Simulation summary

Li6O2ClBr (space group P4/mmm), +1% biaxial strain in the (001) plane by DFT (LDA) => strain-induced change in total energy 0.854 meV per atom, average of the two in-plane principal stresses (tension taken as positive) 1.188 GPa
GdSeS (space group P4/nmm), +3.38% shear strain between [100] and [001] by DFT-PBE => largest on-site spin moment 6.729 μ_B, strain-induced change in total energy 2.820 meV per atom, τ 1.217 GPa
ScLiSn (space group F-43m) by PET-MAD-S 1.6 (machine-learned potential) (remark: without LO-TO splitting) => highest optical phonon frequency at Γ 440 cm^-1
Ge$_2$InScTe$_5$ (space group No. 156) by MS2 => DOS near E$_F$ (about ±0.2 eV) 0.396 states/eV per atom